Calculated properties

[vdW-DF-cx+U] AsNi2GaO6 [R3]: largest atomic spin magnetic moment = 1.775 μB
[HSE06] ilmenite-type nickel titanate, [0001] axis strained uniaxially by +1%: largest atomic spin magnetic moment = 1.722 μB, E_strain = 0.769 meV/atom, longitudinal stress in uniaxial tension (+) or compression (−) = 2.429 GPa [experiment: unstrained NiTiO3 (ilmenite, R-3): ordered moment 2.25 μB (for Ni)]
[r²SCAN] NaBaVF6 [P312], biaxially strained by +1% in the (0001) plane: largest atomic spin magnetic moment = 1.858 μB, E_strain = 0.477 meV/atom, average of the two in-plane principal stresses (tension taken as positive) = 0.613 GPa
[HISS] orthorhombic SrCuO2, [010] axis strained uniaxially by +1%: largest atomic spin magnetic moment = 0.768 μB, E_strain = 0.602 meV/atom, longitudinal stress in uniaxial tension (+) or compression (−) = 1.398 GPa
[mBJ] CrSiS3 [R-3] (remark: not the ground state): largest atomic spin magnetic moment = 2.798 μB
[PBE0] CoTiCl6 [R-3]: largest atomic spin magnetic moment = 2.673 μB, median optical excitation energy = 7.582 eV
[HSE12s] alpha-ferric oxide, under 5 GPa (remark: doubtful: the result may owe much to the strain of another method's geometry): largest atomic spin magnetic moment = 1.029 μB [experiment: Fe2O3 (α, corundum, R-3c) at ambient pressure: ordered moment 5 μB (for Fe, approximate, neutron diffraction)]
[r²SCAN] Ti3VO8 [Immm], +1.5% biaxial strain in the (100) plane, other dimensions held: largest atomic spin magnetic moment = 0.979 μB, E_strain = 6.667 meV/atom, average of the two in-plane principal stresses (tension taken as positive) = 7.064 GPa
[LDA] VCdBr4 [C2/m], ↑↑↓ spin order: largest atomic spin magnetic moment = 2.526 μB, ΔE vs. the state converged from a ferromagnetic initial guess = -4.643 meV per V atom
[r2SCAN+D3(BJ)-ATM] C10H12Br2CuN4O2 [P-1], under 1 GPa: largest atomic spin magnetic moment = 0.557 μB
[HSE06] InMnVF6 [P312], -3.6% [11-20] uniaxial strain, lateral dimensions fixed: largest atomic spin magnetic moment = 4.641 μB
[SCAN] silver hexachlororhenate [Fm-3m]: largest atomic spin magnetic moment = 2.224 μB